DFT results

We ran GGA-PBEsol on CaAlGaPo4 (I222) and found that its lowest optical phonon frequency at Γ (imaginary shown as negative) is 32.49 cm⁻¹. We ran HSE06 on YNiAuZn intermetallic (R3m) (+2.25% biaxial strain in the (0001) plane, other dimensions held) and found that its lowest optical phonon frequency at Γ (imaginary shown as negative) is 82.19 cm⁻¹.